Simulation summary

At the DFT-HSE06 level, a complex of a Li substitutional on Zn and an O monovacancy in InGaZnO4 (#10) (Ga and Zn arranged in ordered rows, 0 charge state, spin-1/2 center, at the O site bonded to 3 In and 1 Zn (average bond length 2.12 Å), point group close to Cs) (remark: this charge is never the stable one) shows a spin population summed over all Ga atoms of 0.02 electrons, a spin population summed over all In atoms of 0.47 electrons, a spin population summed over all Li atoms of 0.04 electrons, a spin population summed over all O atoms of 0.45 electrons and a spin population summed over all Zn atoms of 0.01 electrons.

At the HSE06-D3//r2SCAN+rVV10 level, NH3 adsorbed on 4H-SiC(0001) with monolayer H termination of the top Si atoms (intact molecule, surface coverage 1.02 nm^-2) (remark: not checked against measurements) shows an electronic adsorption energy ΔE_ads, exothermic negative of -0.13 eV.

According to r2SCAN+rVV10, polar Pca2₁ orthorhombic Hf0.5Zr0.5O2 ((111) growth plane, -3% biaxial strain, disorder represented by a single quasi-random Hf16Zr16O64 supercell) has an average Bader charge of Hf of 2.72 e, an average Bader charge of Zr of 2.69 e and an average Bader charge of O of -1.35 e.

At the r2SCAN+rVV10 level, B3-type AlN with cation-site occupancies of 16.7% Mg and 16.7% Ti (cell and ions relaxed to zero stress, single Al32Mg8Ti8N48 SQS cell) shows an effective coordination number of aluminum of 3.9, a d_mean(Al), bond length of 1.897 Å, an effective coordination number of titanium of 4.0, a d_mean(Ti), bond length of 1.919 Å, an effective coordination number of magnesium of 3.9 and a d_mean(Mg), bond length of 2.051 Å.

At the DFT-r2SCAN level, Mg-Ta co-doped wurtzite AlN with 25% Mg and 12.5% Ta on the cation sites (ε = -2% (biaxial), (0001) film, Al30Mg12Ta6N48 SQS supercell, collective wurtzite-to-wurtzite inversion via the layered-hexagonal geometry) (remark: the same calculation in r2SCAN+rVV10 missed its lab check; real films switch at far lower fields) shows an intrinsic coercive field from the maximum slope of the switching path, forward of 33.4 MV/cm and an E_c,int from the path's maximum slope, backward direction of 31.6 MV/cm.

According to ωB97M-V//ωB97X-D3(BJ), the gas-phase dissociation NiCl2(py)⁺ → NiCl2 + pyridine⁺ (py: pyridine) (remark: not checked against measurements; a ground state's spin is unsure; spin-contaminated) has an energy of dissociation at 0 K of 0.99 eV.

At the ωB97X-D3(BJ) level, gaseous SnMe(CF3) (name: methyl(trifluoromethyl)tin) shows a ZPE correction of 1.318 eV.

At the transition-state theory on optB88-vdW//r2SCAN+rVV10 level, the reaction Et2S → C4H9S* + H* (by C-H scission; Et2S = diethyl sulfide) on clean Ru(0001) surface (1.01 nm² slab cell, gas phase at 10 Pa) (remark: r2SCAN+rVV10 missed its lab check on sticking probabilities; assumes that the H is carried off) shows a log10 of net reaction events per site per second at 150 °C, disregarding competing reactions of 4.4, a log10 of net reaction events per site per second at 250 °C, disregarding competing reactions of 4.4, a log10 of net reaction events per site per second at 350 °C, disregarding competing reactions of 4.3 and a log10 of net reaction events per site per second at 450 °C, disregarding competing reactions of 4.3.